DFT results

| compound | symmetry | system | method | result |
|---|---|---|---|---|
| aluminum nitride | - | (0001) surface slab, about 15 Å thick, with Sc for the outermost Al | DFT-PBE | average nearest-neighbor distance 1.915 angstrom; z_max − z_min of the atomic positions 12.85 angstrom; nearest-neighbour distance from a substitution site to the rest of the slab 1.915 angstrom |
| hexagonal molybdenum phosphide | - | (11-20) slab, 6.4 Å film | DFT-PBEsol | average nearest-neighbor distance 2.394 angstrom; slab thickness between the outermost nuclei 5.054 angstrom; minimum interatomic distance 2.360 angstrom |
| wurtzite gallium nitride | - | (11-20) slab, 4.8 Å film | DFT-PBEsol | average nearest-neighbor distance 1.871 angstrom; slab thickness between the outermost nuclei 3.239 angstrom; minimum interatomic distance 1.840 angstrom |
| hexagonal VSSe | P6_3mc | atomically thin sheet, 1 layer | PBE+D3(BJ) | average nearest-neighbor distance 2.398 angstrom; z_max − z_min of the atomic positions 3.099 angstrom; length of lattice vector a 3.223 angstrom |